Computed values

When CrRh<sub>5</sub> [Cmmm] is calculated with OFR2, the E<sub>f</sub> is -0.06 eV per atom. We ran r2SCAN meta-GGA on the (103) surface of LaAgOSe [P4/nmm] and found that its surface energy per unit area is 0.75 J/m^2.